Simulation summary

DFT (PBE) predicts that BaAg2SnSe4(001) in I222, #23 (8.6-Å-thick slab) has an E_vac − E_VBM of 5.14 eV.